First-principles data

MgZn<sub>2</sub>S<sub>3</sub> (space group P3m1, No. 156), neutral S self-interstitial (S<sub>i</sub>), 24-atom supercell, referenced to the pure elements
functional: SevenNet-l3i5 (machine-learned potential)
formation energy: 1.88 eV

Sc<sub>2</sub>TiSiO<sub>7</sub> (space group Cm, No. 8)
functional: MS2
calculated band gap: 4.64 eV

GaSbTe<sub>3</sub> (space group R3m, No. 160), two-dimensional crystal, 2 layers thick
functional: PBE+D3(BJ)
mean distance to the nearest neighbour: 2.894 Å
height between the outermost atoms: 16.78 Å
mean spacing of the layers: 9.750 Å

MnAl<sub>12</sub> (space group Im-3, No. 204), Si incorporated on the Al sublattice (SiAl), 1 out of 24
functional: DFT-LDA
density of states within about 0.4 eV of the Fermi level: 0.299 states/eV per atom

In5AlN6 (space group R3), neutral In vacancy (site 1 of 3), 24-atom cell, from the pure elements
functional: DFT (PBEsol)
formation energy: 6.30 eV

Ga<sub>3</sub>PAsSb (space group P3m1, No. 156)
functional: DFT (PBE)
remark: doubtful
shear modulus (Hill average): 31.02 GPa
Young's modulus (Hill average): 78.84 GPa
elastic constant C11: 98.84 GPa
elastic constant C12: 44.41 GPa
elastic constant C13: 26.34 GPa
elastic constant C33: 124.0 GPa

TaMo<sub>3</sub>Se<sub>8</sub> (space group P-6m2, No. 187), neutral Se monovacancy (VSe) (site 3 of 4), 36-atom supercell
functional: DFT-LDA
density of states within about 0.4 eV of the Fermi level: 0.262 states/eV per atom

Sr<sub>2</sub>PbAl<sub>3</sub>Ge<sub>3</sub>H<sub>3</sub> (space group R3, No. 146)
functional: PET-MAD-S 1.6 (machine-learned potential)
shear modulus (Hill average): 30.88 GPa
Young's modulus (Hill average): 75.57 GPa
highest zone-centre vibration of the computed cell: 1367 cm⁻¹
Poisson's ratio (Hill average): 0.224
longitudinal speed of sound in a polycrystal: 4.245 km/s
transverse speed of sound in a polycrystal: 2.533 km/s

SnGe<sub>3</sub>O<sub>8</sub> (space group P2, No. 3)
functional: PBE+D3
volume: 10.3 Å³ per atom

CdPO<sub>3</sub>, two-dimensional crystal
functional: DFT (PBEsol)
ionization potential: 7.63 eV

CoFe, (11-20) film, about 9 Å thick, with Mn for the outermost Fe
functional: DFT (PBE)
remark: doubtful: the cells may differ in a second way, such as a distortion that only some of them made, so their differences needn't come from the stated change
mean distance to the nearest neighbour: 2.395 Å
height between the outermost atoms: 8.766 Å
distance from a replaced site to the nearest atom of the rest of the film: 2.493 Å

ReMo2NbS8 (space group Pm, no. 6), 2D slab, 2 layers
functional: PBE+D3(BJ)
cleavage energy: 0.56 J/m²

hafnium oxysulfide (001) (space group P2<sub>1</sub>3, No. 198), film thickness 5.6 Å
functional: MACE-MPA-0+D3(BJ) (machine-learned potential)
surface energy: 1.67 J/m²

Ba<sub>3</sub>SrNb<sub>2</sub>O<sub>9</sub> (space group P-3m1, No. 164)
functional: DFT (PBE)
lattice constant a: 5.995 Å
lattice constant c: 7.759 Å

TlBi (110) (space group F-43m, No. 216), film thickness 14.5 Å
functional: rVV10
remark: doubtful: the cells may differ in a second way, such as a distortion that only some of them made, so their differences needn't come from the stated change
density of states within about 0.2 eV of the Fermi level: 0.197 states/eV per atom

BeZn2S2Te (space group Imm2)
functional: DFT (PBE)
lattice constant a: 3.874 Å
lattice constant b: 3.918 Å
lattice constant c: 16.59 Å

InGaSe<sub>2</sub> (space group R3m, No. 160)
functional: PET-OMAD-S+D3(BJ) (machine-learned potential)
bulk modulus: 36 GPa

NbW2Si6 (space group Fmmm)
functional: DFT (PBEsol)
lattice constant a: 4.558 Å
lattice constant b: 7.934 Å
lattice constant c: 13.68 Å
density: 8.448 g/cm³
mean distance to the nearest neighbour: 2.621 Å
shortest distance between two atoms: 2.615 Å

Ta<sub>7</sub>NbC<sub>2</sub>N<sub>2</sub> (space group Pm, No. 6)
functional: DFT-LDA
remark: doubtful: it includes the strain energy of another functional's geometry
energy of mixing from Nb4CN and Ta4CN in the P21/m structure: -8.588 meV/atom

W<sub>2</sub>HfMoS<sub>4</sub>Se<sub>4</sub> (space group Pm, No. 6), two-dimensional crystal, 2 layers thick
functional: PBE+D3(BJ)
remark: doubtful
work function: 5.60 eV

ScSbSe<sub>2</sub>Te (space group R3m, No. 160), two-dimensional crystal, 2 layers thick
functional: LAK
remark: doubtful
electron affinity: 3.55 eV

LaAgHf<sub>2</sub>O<sub>6</sub> (space group Pmn2<sub>1</sub>, No. 31), neutral Hf monovacancy (VHf), 40-atom supercell, referenced to the pure elements
functional: r2SCAN meta-GGA
remark: doubtful: it includes the strain energy of another functional's geometry
formation energy: 13.86 eV

LaY<sub>2</sub>LuO<sub>6</sub> (space group Pm, No. 6), neutral O monovacancy (VO) (next to 2 La and 2 Y), 30-atom supercell, referenced to the pure elements
functional: SevenNet-l3i5+D3(BJ) (machine-learned potential)
formation energy: 7.00 eV

Mg<sub>2</sub>ZnCdSn<sub>4</sub>O<sub>12</sub> (space group Pm, No. 6)
functional: DFT (PBE)
remark: doubtful: the cell and its end members may not have kept one structure
energy of mixing from MgZnSn2O6 and MgCdSn2O6 in the Pmc21 structure: 2.283 meV/atom